First-principles data

Within DFT (r2SCAN), an O atom (of a hydroxyl; neighbours In at 2.11 Å (which has 5 O), Zn at 2.17 Å (4 O), Zn at 2.19 Å (4 O); H at 0.973 Å; 0.97 Å from the defect) at interstitial H (charge +1; as a hydroxyl; nearest metals In at 2.6 Å, Zn at 2.7 Å, Zn at 2.7 Å, Zn at 2.7 Å and Ga at 3.3 Å) in amorphous InGaZnO4 of low density (5.24 g/cm³) (remark: not checked against measurements; a learned potential made the glass; without the cell's charged background, about 0.2 eV higher per unit of positive charge; with the core hole its sign may differ) is found to have an initial-state ΔBE(O 1s) vs. the O mean in the defect-free film of 1.41 eV and a ΔEB(O 1s, initial state) with respect to the same site in the defect-free cell of 1.18 eV.